Computed values

formula & space group & case & method & volume [Å³ per atom] \\
\hline
ZrTaSi2 & P21/m, #11 & - & PET-OMAD-S (machine-learned potential) & 16 \\
Ti2SiPb & P-6m2 & -1% biaxial strain in the (0001) plane & DFT-PBE & 20 \\